First-principles data

| Compound | Symmetry | Case | Method | Remark | Result |
|---|---|---|---|---|---|
| hexagonal TaSi2 | P6222, hexagonal | P_{i} migration, via kick-out of Si by P, along the slowest diffusion direction, in the (001) plane | PBEsol + harmonic transition-state theory on rescaled r2SCAN geometries and vibrations | not checked against measurements; one saddle of the network is mostly a move of host atoms, with an assumed prefactor; most of the impurity would be trapped at vacancies, so a measured diffusivity would be lower | base-10 logarithm of the diffusivity D (m²/s) at 100 °C -15.8; base-10 logarithm of the diffusivity D (m²/s) at 400 °C -11.5; base-10 logarithm of the diffusivity D (m²/s) at 800 °C -9.6; apparent activation energy of the diffusion coefficient at 400 °C 0.71 eV; log10 of the diffusion pre-exponential factor D_0 (m²/s) at 400 °C -6.2 |
| orthorhombic ZrSi2 | Cmcm, orthorhombic | Ar_{i} migration, Ar sitting on an Si site, Si displaced, lowest-diffusivity direction, parallel to [010] | r2SCAN+rVV10 + harmonic transition-state theory on rescaled r2SCAN geometries and vibrations | not checked against measurements; the small cell strains the saddle, raising its energy; one saddle of the network is mostly a move of host atoms, with an assumed prefactor; most of the impurity would be trapped at vacancies, so a measured diffusivity would be lower; reaching this path from the most stable site may cost more | base-10 logarithm of the diffusivity D (m²/s) at 100 °C -57.6; base-10 logarithm of the diffusivity D (m²/s) at 400 °C -34.9; base-10 logarithm of the diffusivity D (m²/s) at 800 °C -24.3; apparent activation energy of the diffusion coefficient at 400 °C 3.77 eV; log10 of the diffusion pre-exponential factor D_0 (m²/s) at 400 °C -6.6 |
| additional N atom in a-W64B20N16 | - | avg. over cells, w/o tunneling | PBEsol + harmonic transition-state theory on rescaled r2SCAN geometries and vibrations | not checked against measurements; a site's energy may be too low, if the glass itself settled; a most stable site has a host atom moved to another place, and a lower one may have been missed; a cell of the glass isn't fully settled; the settled glass's own saddles weren't calculated, which makes the barrier unsure; exchange with the host's own atoms wasn't searched, and may be easier; for H in metallic glasses such barriers are mostly above the measured ones; a learned potential made the glass; may be off by several orders of magnitude | decimal logarithm of diffusivity D in m²·s⁻¹ at T = 25 °C -48.3; decimal logarithm of diffusivity D in m²·s⁻¹ at T = 100 °C -40.0; decimal logarithm of diffusivity D in m²·s⁻¹ at T = 400 °C -25.1 |
| orthorhombic MoN | Pnma, orthorhombic | Cl_{i} migration, Cl on the N site with that atom kicked out in the ground state, along the fastest diffusion direction, [010] | RPBE + harmonic transition-state theory on rescaled r2SCAN geometries and vibrations | not checked against measurements; the small cell strains the interstitial, raising its energy; the small cell strains the saddle, raising its energy; an unconverged hop may be higher; a lower path may have been missed; most of the impurity would be trapped at vacancies, so a measured diffusivity would be lower | base-10 logarithm of the diffusivity D (m²/s) at 100 °C -68.6; base-10 logarithm of the diffusivity D (m²/s) at 400 °C -41.1; base-10 logarithm of the diffusivity D (m²/s) at 800 °C -28.4; apparent activation energy of the diffusion coefficient at 400 °C 4.58 eV; log10 of the diffusion pre-exponential factor D_0 (m²/s) at 400 °C -6.9 |
| additional He atom in a-WSi2 | - | avg. over cells, w/o tunneling | r2SCAN + harmonic transition-state theory | not checked against measurements; a most stable site has a host atom moved to another place, and a lower one may have been missed; for H in metallic glasses such barriers are mostly above the measured ones; a learned potential made the glass; may be off by several orders of magnitude | decimal logarithm of diffusivity D in m²·s⁻¹ at T = 25 °C -50.2; decimal logarithm of diffusivity D in m²·s⁻¹ at T = 100 °C -41.4; decimal logarithm of diffusivity D in m²·s⁻¹ at T = 400 °C -25.9 |
| tetragonal RuO2 | P42/mnm, tetragonal | Cl_{i} migration, Cl replacing O at rest, the O atom expelled, slowest in-plane direction of (001) | r2SCAN + harmonic transition-state theory | not checked against measurements; run without spin, though r2SCAN would give the crystal moments; one saddle of the network is mostly a move of host atoms, with an assumed prefactor; an unconverged hop may be higher; most of the impurity would be trapped at vacancies, so a measured diffusivity would be lower; reaching this path from the most stable site may cost more | base-10 logarithm of the diffusivity D (m²/s) at 100 °C -21.2; base-10 logarithm of the diffusivity D (m²/s) at 400 °C -15.1; base-10 logarithm of the diffusivity D (m²/s) at 800 °C -12.4; apparent activation energy of the diffusion coefficient at 400 °C 1.00 eV; log10 of the diffusion pre-exponential factor D_0 (m²/s) at 400 °C -7.7 |
| additional Cl atom in a-Mo2C | - | avg. over cells, w/o tunneling | r2SCAN + harmonic transition-state theory | not checked against measurements; a site's energy may be too low, if the glass itself settled; a most stable site has a host atom moved to another place, and a lower one may have been missed; an unconverged hop may be higher; the glass itself settled at a site, which makes this unsure; mostly host atoms move at a saddle, so the prefactor is poor; for H in metallic glasses such barriers are mostly above the measured ones; a learned potential made the glass; may be off by several orders of magnitude | decimal logarithm of diffusivity D in m²·s⁻¹ at T = 25 °C -66.4; decimal logarithm of diffusivity D in m²·s⁻¹ at T = 100 °C -54.4; decimal logarithm of diffusivity D in m²·s⁻¹ at T = 400 °C -33.2 |
| TiC | Fm-3m | S migration by the interstitial mechanism, at rest S takes a site of C and pushes that atom out | PBEsol + harmonic transition-state theory on rescaled r2SCAN geometries and vibrations | not checked against measurements; the lowest interstitial has a host atom off its site, which may take a high barrier to reach; in the undisturbed crystal it would dissolve less, bind to vacancies much more strongly and perhaps move faster; a lower path may have been missed; most of the impurity would be trapped at vacancies, so a measured diffusivity would be lower; reaching this path from the most stable site may cost more | base-10 logarithm of the diffusivity D (m²/s) at 100 °C -84.8; base-10 logarithm of the diffusivity D (m²/s) at 400 °C -50.3; base-10 logarithm of the diffusivity D (m²/s) at 800 °C -34.3; apparent activation energy of the diffusion coefficient at 400 °C 5.74 eV; log10 of the diffusion pre-exponential factor D_0 (m²/s) at 400 °C -7.3 |
| an extra Br atom in amorphous Ti42Si8N50 | - | mean over cells, no tunneling | PBEsol + harmonic transition-state theory on rescaled r2SCAN geometries and vibrations | not checked against measurements; the glass itself settled at a site, which makes this unsure; a most stable site has a host atom moved to another place, and a lower one may have been missed; an unconverged hop may be higher; leaves out a cell with no converged saddle; for H in metallic glasses such barriers are mostly above the measured ones; a learned potential made the glass; may be off by several orders of magnitude | decimal logarithm of diffusivity D in m²·s⁻¹ at T = 25 °C -82.5; decimal logarithm of diffusivity D in m²·s⁻¹ at T = 100 °C -67.4; decimal logarithm of diffusivity D in m²·s⁻¹ at T = 400 °C -40.5 |
| tetragonal Ta4N3 | I4/mmm, tetragonal | C_{i} migration, in-plane (001) diffusion, fastest direction, C kicking N out of its site | r2SCAN + harmonic transition-state theory | not checked against measurements; a lower path may have been missed | base-10 logarithm of the diffusivity D (m²/s) at 100 °C -62.6; base-10 logarithm of the diffusivity D (m²/s) at 400 °C -37.0; base-10 logarithm of the diffusivity D (m²/s) at 800 °C -25.1; apparent activation energy of the diffusion coefficient at 400 °C 4.25 eV; log10 of the diffusion pre-exponential factor D_0 (m²/s) at 400 °C -5.2 |
| additional O atom in a-ZrB2 | - | avg. over cells, w/o tunneling | RPBE + harmonic transition-state theory on rescaled r2SCAN geometries and vibrations | not checked against measurements; a most stable site has a host atom moved to another place, and a lower one may have been missed; mostly host atoms move at a saddle, so the prefactor is poor; a cell of the glass isn't fully settled; the settled glass's own saddles weren't calculated, which makes the barrier unsure; for H in metallic glasses such barriers are mostly above the measured ones; a learned potential made the glass; may be off by several orders of magnitude | decimal logarithm of diffusivity D in m²·s⁻¹ at T = 25 °C -50.1; decimal logarithm of diffusivity D in m²·s⁻¹ at T = 100 °C -41.3; decimal logarithm of diffusivity D in m²·s⁻¹ at T = 400 °C -25.9 |
| hexagonal Co | P63/mmc, hexagonal | He_{i} migration, ferromagnetic, in the slowest direction, within the (001) plane | r2SCAN + harmonic transition-state theory on rescaled RPBE geometries and vibrations | not checked against measurements; rough, as the barrier is comparable to kT; this functional tends to overestimate metals' moments; most of the impurity would be trapped at vacancies, so a measured diffusivity would be lower | base-10 logarithm of the diffusivity D (m²/s) at 100 °C -9.2; base-10 logarithm of the diffusivity D (m²/s) at 400 °C -8.1; base-10 logarithm of the diffusivity D (m²/s) at 800 °C -7.6; apparent activation energy of the diffusion coefficient at 400 °C 0.17 eV; log10 of the diffusion pre-exponential factor D_0 (m²/s) at 400 °C -6.8 |
| hexagonal TiB2 | P6/mmm, hexagonal | Cl_{i} migration, along the fastest diffusion direction, in the (001) plane | PBEsol + harmonic transition-state theory on rescaled r2SCAN geometries and vibrations | not checked against measurements; the barrier for three-dimensional diffusion is at rougher settings; one hop wasn't confirmed by a DFT saddle, so a barrier may be higher; most of the impurity would be trapped at vacancies, so a measured diffusivity would be lower | base-10 logarithm of the diffusivity D (m²/s) at 100 °C -20.9; base-10 logarithm of the diffusivity D (m²/s) at 400 °C -14.5; base-10 logarithm of the diffusivity D (m²/s) at 800 °C -11.5; apparent activation energy of the diffusion coefficient at 400 °C 1.07 eV; log10 of the diffusion pre-exponential factor D_0 (m²/s) at 400 °C -6.4 |
| cubic TaC | Fm-3m, cubic | S_{i} migration, stable configuration: substitutional S on the C sublattice plus the ejected C atom | r2SCAN+rVV10 + harmonic transition-state theory on rescaled r2SCAN geometries and vibrations | not checked against measurements; the small cell strains the interstitial, raising its energy; the small cell strains the saddle, raising its energy; most of the impurity would be trapped at vacancies, so a measured diffusivity would be lower | base-10 logarithm of the diffusivity D (m²/s) at 100 °C -48.5; base-10 logarithm of the diffusivity D (m²/s) at 400 °C -30.1; base-10 logarithm of the diffusivity D (m²/s) at 800 °C -21.6; apparent activation energy of the diffusion coefficient at 400 °C 3.05 eV; log10 of the diffusion pre-exponential factor D_0 (m²/s) at 400 °C -7.3 |
| additional F atom in a-Ru80P20 | - | avg. over cells, w/o tunneling | PBEsol + harmonic transition-state theory on rescaled r2SCAN geometries and vibrations | not checked against measurements; a most stable site has a host atom moved to another place, and a lower one may have been missed; leaves out a cell with no converged saddle; for H in metallic glasses such barriers are mostly above the measured ones; a learned potential made the glass; may be off by several orders of magnitude | decimal logarithm of diffusivity D in m²·s⁻¹ at T = 25 °C -41.1; decimal logarithm of diffusivity D in m²·s⁻¹ at T = 100 °C -34.3; decimal logarithm of diffusivity D in m²·s⁻¹ at T = 400 °C -22.2 |
| additional S atom in a-Ti35Al15N50 | - | avg. over cells, w/o tunneling | r2SCAN + harmonic transition-state theory | not checked against measurements; a site's energy may be too low, if the glass itself settled; the glass itself settled at a saddle, which makes this unsure; a most stable site has a host atom moved to another place, and a lower one may have been missed; an unconverged hop may be higher; the glass itself settled at a site, which makes this unsure; one hop may have a higher saddle; mostly host atoms move at a saddle, so the prefactor is poor; for H in metallic glasses such barriers are mostly above the measured ones; a learned potential made the glass; may be off by several orders of magnitude | decimal logarithm of diffusivity D in m²·s⁻¹ at T = 25 °C -84.5; decimal logarithm of diffusivity D in m²·s⁻¹ at T = 100 °C -68.9; decimal logarithm of diffusivity D in m²·s⁻¹ at T = 400 °C -41.2 |
| orthorhombic TiSi2 | Fddd, orthorhombic | I_{i} migration, slowest diffusion direction [010], axes ordered a ≤ b ≤ c, in the ground state I occupies the site of a kicked-out Si atom | PBEsol + harmonic transition-state theory on rescaled r2SCAN geometries and vibrations | not checked against measurements; the small cell strains the interstitial, raising its energy; the small cell strains the saddle, raising its energy; one saddle of the network is mostly a move of host atoms, with an assumed prefactor; one hop wasn't confirmed by a DFT saddle, so a barrier may be higher; most of the impurity would be trapped at vacancies, so a measured diffusivity would be lower | base-10 logarithm of the diffusivity D (m²/s) at 100 °C -50.0; base-10 logarithm of the diffusivity D (m²/s) at 400 °C -30.9; base-10 logarithm of the diffusivity D (m²/s) at 800 °C -22.1; apparent activation energy of the diffusion coefficient at 400 °C 3.16 eV; log10 of the diffusion pre-exponential factor D_0 (m²/s) at 400 °C -7.3 |
| tetragonal Ta | P42/mnm, tetragonal | C_{i} migration, along the axis of easiest diffusion, little anisotropy | r2SCAN+rVV10 + harmonic transition-state theory on rescaled r2SCAN geometries and vibrations | the same calculation in r2SCAN missed its lab check on diffusivities | base-10 logarithm of the diffusivity D (m²/s) at 100 °C -20.1; base-10 logarithm of the diffusivity D (m²/s) at 400 °C -13.7; base-10 logarithm of the diffusivity D (m²/s) at 800 °C -10.8; apparent activation energy of the diffusion coefficient at 400 °C 1.05 eV; log10 of the diffusion pre-exponential factor D_0 (m²/s) at 400 °C -5.8 |
| WC | P-6m2 | F migration by the interstitial mechanism, on the way F takes a site of C and pushes that atom out, in the slowest direction, within the (001) plane | r2SCAN+rVV10 + harmonic transition-state theory on rescaled r2SCAN geometries and vibrations | not checked against measurements; a lower path may have been missed; most of the impurity would be trapped at vacancies, so a measured diffusivity would be lower | base-10 logarithm of the diffusivity D (m²/s) at 100 °C -55.0; base-10 logarithm of the diffusivity D (m²/s) at 400 °C -33.0; base-10 logarithm of the diffusivity D (m²/s) at 800 °C -22.8; apparent activation energy of the diffusion coefficient at 400 °C 3.65 eV; log10 of the diffusion pre-exponential factor D_0 (m²/s) at 400 °C -5.7 |
| hexagonal V2AlC | P63/mmc, hexagonal | N_{i} migration, along the fastest diffusion direction, in the (001) plane | PBEsol + harmonic transition-state theory on rescaled r2SCAN geometries and vibrations | not checked against measurements; one saddle of the network is mostly a move of host atoms, with an assumed prefactor; most of the impurity would be trapped at vacancies, so a measured diffusivity would be lower | base-10 logarithm of the diffusivity D (m²/s) at 100 °C -32.4; base-10 logarithm of the diffusivity D (m²/s) at 400 °C -20.6; base-10 logarithm of the diffusivity D (m²/s) at 800 °C -15.1; apparent activation energy of the diffusion coefficient at 400 °C 1.97 eV; log10 of the diffusion pre-exponential factor D_0 (m²/s) at 400 °C -5.9 |
| Zr | P63/mmc | B migration by the interstitial mechanism, in the slowest direction, along [001] | RPBE + harmonic transition-state theory on rescaled r2SCAN geometries and vibrations | the same calculation in r2SCAN missed its lab check on diffusivities | base-10 logarithm of the diffusivity D (m²/s) at 100 °C -27.1; base-10 logarithm of the diffusivity D (m²/s) at 400 °C -17.6; base-10 logarithm of the diffusivity D (m²/s) at 800 °C -13.2; apparent activation energy of the diffusion coefficient at 400 °C 1.58 eV; log10 of the diffusion pre-exponential factor D_0 (m²/s) at 400 °C -5.8 |
| hexagonal TaN | P-62m, hexagonal | F_{i} migration, F onto N site with N pushed out, along the fastest direction, D nearly isotropic | r2SCAN + harmonic transition-state theory | not checked against measurements; a lower path may have been missed | base-10 logarithm of the diffusivity D (m²/s) at 100 °C -66.8; base-10 logarithm of the diffusivity D (m²/s) at 400 °C -39.5; base-10 logarithm of the diffusivity D (m²/s) at 800 °C -26.9; apparent activation energy of the diffusion coefficient at 400 °C 4.52 eV; log10 of the diffusion pre-exponential factor D_0 (m²/s) at 400 °C -5.6 |
| hexagonal Ti2AlN | P63/mmc, hexagonal | O_{i} migration, slowest direction, parallel to [001] | PBEsol + harmonic transition-state theory on rescaled r2SCAN geometries and vibrations | not checked against measurements; one saddle of the network is mostly a move of host atoms, with an assumed prefactor | base-10 logarithm of the diffusivity D (m²/s) at 100 °C -76.2; base-10 logarithm of the diffusivity D (m²/s) at 400 °C -44.6; base-10 logarithm of the diffusivity D (m²/s) at 800 °C -29.9; apparent activation energy of the diffusion coefficient at 400 °C 5.25 eV; log10 of the diffusion pre-exponential factor D_0 (m²/s) at 400 °C -5.3 |
| cubic Pd | Fm-3m, cubic | P_{i} migration | r2SCAN+rVV10 + harmonic transition-state theory on rescaled r2SCAN geometries and vibrations | not checked against measurements; run without spin, though r2SCAN would give the crystal moments | base-10 logarithm of the diffusivity D (m²/s) at 100 °C -24.6; base-10 logarithm of the diffusivity D (m²/s) at 400 °C -16.2; base-10 logarithm of the diffusivity D (m²/s) at 800 °C -12.2; apparent activation energy of the diffusion coefficient at 400 °C 1.41 eV; log10 of the diffusion pre-exponential factor D_0 (m²/s) at 400 °C -5.6 |